Simulation summary

With mBJ, we obtain for tetragonal ordered GeHf0.5Ti0.5O3 (space group I4mm) a harmonic mean of the directional hole effective masses of 0.738 mₑ.
With DFT-r2SCAN, we obtain for tetragonal NbSn2InO6 (space group P4/mmm) (in the InPb2NbO6 lattice) a harmonic mean of the directional hole effective masses of 0.678 mₑ.
Calculations on orthorhombic MgSiP2 (space group Pna2_1) with r2SCAN+D4 yield a harmonic mean of the directional hole effective masses of 0.475 mₑ.
With DFT (LDA), we obtain for tetragonal ZnSnO2 (space group P4mm) (remark: doubtful) a harmonic mean of the directional hole effective masses of 1.000 mₑ.
With DFT-r2SCAN, we obtain for monoclinic AlGa5N6 (space group Cm) a harmonic mean of the directional hole effective masses of 0.477 mₑ.
Calculations on orthorhombic SnAg2BaS4 (space group I222) (under biaxial strain of +1% in the (001) plane, other dimensions fixed) with DFT-r2SCAN yield a harmonic mean of the directional hole effective masses of 0.475 mₑ.
Calculations on Sr2BiNbO6 (space group Pmm2) with rVV10 (remark: doubtful) yield a harmonic mean of the directional hole effective masses of 1.212 mₑ.
Calculations on tetragonal CuLi2KO2 (space group I4mm) with DFT-PBEsol (remark: doubtful) yield a harmonic mean of the directional hole effective masses of 2.286 mₑ.
With DFT-PBEsol, we obtain for Mg3SeTe2 (space group I-4m2) a harmonic mean of the directional hole effective masses of 0.429 mₑ, a shear modulus (VRH average) of 12.53 GPa, a Hill-averaged Young's modulus of 34.01 GPa, a single-crystal elastic constant C11 of 61.30 GPa and a single-crystal elastic constant C12 of 24.90 GPa.
Calculations on tetragonal ordered Ga0.4Al0.6As (space group I-4m2) (under biaxial strain of +1.6% in the (001) plane, other dimensions fixed) with revPBE+D3(BJ) yield a harmonic mean of the directional hole effective masses of 0.203 mₑ, a strain energy of 5.825 meV atom⁻¹ and a ⟨σ∥⟩ (tension positive) of 2.517 GPa.
Calculations on hexagonal BeLiSb (space group P6_3/mmc) with DFT-PBE yield a harmonic mean of the directional hole effective masses of 0.319 mₑ, a shear modulus (VRH average) of 25.18 GPa, a Hill-averaged Young's modulus of 61.96 GPa, a single-crystal elastic constant C11 of 143.6 GPa and a single-crystal elastic constant C12 of 41.71 GPa.
With rev-vdW-DF2, we obtain for trigonal ordered Hf0.4Zr0.6S1.4Se0.6 (space group P3m1) a harmonic mean of the directional hole effective masses of 0.309 mₑ.
Calculations on rhombohedral ordered ZnSn0.5Ge0.5O3 (space group R3) (ε_biax = +0.8% in the (0001) plane) with vdW-DF-cx (remark: doubtful) yield a harmonic mean of the directional hole effective masses of 2.807 mₑ.
Calculations on tetragonal ordered Mg0.8Zn0.2O (space group I4/m) with DFT (LDA) (remark: doubtful) yield a harmonic mean of the directional hole effective masses of 2.373 mₑ.
Calculations on GaScO3 (space group R3c) with DFT-PBEsol (remark: doubtful) yield a harmonic mean of the directional hole effective masses of 1.915 mₑ.
Calculations on CsAg2I3 (space group Cmcm) with DFT-PBEsol yield a harmonic mean of the directional hole effective masses of 0.781 mₑ, a shear modulus (VRH average) of 5.36 GPa, a Hill-averaged Young's modulus of 13.90 GPa, a Poisson's ratio (Hill) of 0.296 and a polycrystalline longitudinal sound velocity of 1.880 km s⁻¹.
Calculations on trigonal Al3SbAs2 (space group P3m1) with DFT (LDA) yield a harmonic mean of the directional hole effective masses of 0.235 mₑ.
Calculations on rhombohedral ordered Ga0.6Al0.4As (space group R3m) with DFT-PBEsol yield a harmonic mean of the directional hole effective masses of 0.128 mₑ.
Calculations on Y3Sc2In3N8 (space group Pm) (+3% uniaxial strain along [010], other dimensions held) with DFT-PBE yield a harmonic mean of the directional hole effective masses of 2.818 mₑ and a stress along the uniaxial loading direction (positive for tension) of 5.279 GPa.
With DFT-PBE, we obtain for WO3 (space group P4/nmm) (-1% biaxial strain in the (001) plane) (remark: doubtful) a harmonic mean of the directional hole effective masses of 1.569 mₑ.
Calculations on AlB3N4 (space group P-6m2) with DFT (LDA) yield a harmonic mean of the directional hole effective masses of 1.258 mₑ.
Calculations on anhydrite (CaSO4) with DFT-r2SCAN (remark: doubtful) yield a harmonic mean of the directional hole effective masses of 3.593 mₑ.
With DFT-r2SCAN, we obtain for Li6SnWS8 (space group P-42m) (remark: doubtful: the gap is so narrow that the bands may be inverted) a harmonic mean of the directional hole effective masses of 1.930 mₑ.
Calculations on Ba2ZrSnO6 (space group P4/mmm) with DFT-r2SCAN (remark: doubtful) yield a harmonic mean of the directional hole effective masses of 1.406 mₑ.